α-cristobalite SiO2(101) with surface densities of 2.4 × 10^14 cm⁻² OSiMe3 and 2.4 × 10^14 cm⁻² OH, etch step (*O)Si(CH3)3 + HF(g) → (*O)SiF(CH3)2 + CH4(g) (HF replacing CH3), periodic surface cell, 1.63 nm² in area by r²SCAN+rVV10 → difference in zero-point energy between the transition state and the adsorbed state (TS minus adsorbed) -0.07 eV, zero-point contribution to the energy of the transition state above the separated reactants 0.01 eV, change in zero-point energy on adsorption, before reaction 0.08 eV, difference in zero-point vibrational energy between the separated products and the separated reactants 0.03 eV
Ge(001)-(2×1) with all other surface sites capped by H, reaction SiHCl3(g) → SiHCl2* + Cl* (dissociative adsorption; SiHCl2 goes to the Ge atom and Cl to the Si atom) at the two atoms of one dimer (bare Ge and bare Si), slab model with a 2.56 nm² lateral cell by r²SCAN+rVV10 → ZPE shift of the forward reaction barrier, from the adsorbed state -0.01 eV, zero-point vibrational contribution to the energy of the activated complex, relative to the separated reactants 0.00 eV, zero-point vibrational contribution to ΔE_ads in the pre-reaction state 0.01 eV, ZPE correction to the reaction energy, separated reactants → product 0.02 eV
H-terminated Si(001)-(2×1) stepped surface whose SB step edges are not rebonded, reaction Ge2H6(g) + H* → GeH3* + GeH4(g) (exchange with a surface group; the molecule's Ge atom gives one of its own H atoms to the leaving group, and takes the surface's) at a surface Si atom at a step's edge, slab model with a 4.73 nm² lateral cell by r²SCAN+rVV10 → ZPE shift of the forward reaction barrier, from the adsorbed state -0.08 eV, zero-point vibrational contribution to the energy of the activated complex, relative to the separated reactants -0.06 eV, zero-point vibrational contribution to ΔE_ads in the pre-reaction state 0.02 eV, zero-point vibrational contribution to the energy of reaction, from isolated reactants to isolated products -0.01 eV
hydroxylated monoclinic HfO2(-111), with 2.3 terminal OH and 2.3 bridging OH per nm², reaction O-Hf(NEt2)3* + H2O → O-Hf(NEt2)2(OH)* + HNEt2 (co-reactant's ligand exchange; following O-H* + Hf(NEt2)4 → O-Hf(NEt2)3* + HNEt2; the grafted Hf is bonded to two O of the surface), 1.31 nm² cell by r²SCAN+rVV10 → ZPE shift of the forward reaction barrier, from the adsorbed state -0.10 eV, zero-point vibrational contribution to the energy of the activated complex, relative to the separated reactants 0.02 eV, zero-point vibrational contribution to ΔE_ads in the pre-reaction state 0.12 eV, zero-point vibrational contribution to the energy of reaction, from isolated reactants to isolated products 0.11 eV